With PBEsol, we obtain for Hf₂KO₆Sc in Amm2 (under 10 GPa) an orientationally averaged effective hole mass (harmonic average) of 1.697 m_e.

With HSE06@PBE, we obtain for an ultrathin sheet of indium(II) sulfide a theoretical minimum direct band gap of 2.857 eV.

Calculations on Ge₂N₄Si in P2₁/m with PBEsol yield a theoretical band gap of 2.89 eV.

With PBEsol, we obtain for Cl₆NbTi in Fm-3m (under 1 GPa) a lattice parameter a of 9.470 Å, a calculated density of 2.764 g cm⁻³ and a mean NN distance of 2.356 Å.

With GFN1-xTB (tight binding), we obtain for Ge₃Si₇ in R3m ((010) biaxial strain, ε = -0.8%) a theoretical band gap of 0.28 eV. In experiments on Si0.7Ge0.3 (alloy, amorphous), the optical gap is 1.55 eV (film, hydrogenated (a-Si1-xGex:H), glow discharge).

With PBEsol, we obtain for Co₃Fe₄Ni in P4/mmm a near-Fermi-level density of states (DOS, window half-width ≈ 0.2 eV) of 1.055 states/eV per atom, a spin polarisation of the electronic states near the Fermi level of -70.49 % and a maximum local spin moment of 2.779 μB.

Calculations on Cs2Zn3N2O in P6/mmm with LDA yield a min. optical phonon freq. at Γ (imag. as negative) of -150.8 cm^-1.

Calculations on AsClCuGa in I2₁2₁2₁ with PBE (remark: doubtful: the gap is so narrow that the bands may be inverted) yield an average electron effective mass of 0.08 m_e.